Calculated properties

Al2VF9 [No. 164] | r2SCAN+SOC | m_orb(V) for M ∥ b -0.039 μ_B
HfNi3Pt4 [No. 139] | r2SCAN+SOC | orbital moment of Hf for c-axis magnetisation -0.012 μ_B | orbital moment of Pt for c-axis magnetisation 0.044 μ_B | local orbital moment on Pt for spin quantisation along the a axis 0.046 μ_B
InCrF6 [C2/m] | r2SCAN+SOC | m_orb(Cr) for M ∥ [1 0 −0.72] -0.026 μ_B
K2LiCrH6 [No. 164] | r2SCAN+SOC | m_orb(Cr) for M ∥ [0 −0.01 1] -0.013 μ_B | local orbital moment on Cr for spin quantisation along the a axis -0.013 μ_B
Ca2NiRh2 [No. 71] | r2SCAN+SOC | Rh orbital magnetic moment (spin quantization axis along [3 0 −4]) 0.033 μ_B | m_orb(Rh) for M ∥ [1 0 0.17] 0.043 μ_B
Mn2WGe [No. 139] | r2SCAN+SOC | orbital moment of Mn for c-axis magnetisation 0.020 μ_B
Ti2TaCo3 [No. 74] | r2SCAN+SOC | local orbital moment on Ta for spin quantisation along the a axis -0.066 μ_B | orbital moment of Ta for c-axis magnetisation -0.066 μ_B
Fe3PdAs8 [No. 10] | r2SCAN+SOC | m_orb(Pd) for M ∥ [0.41 0 1] 0.001 μ_B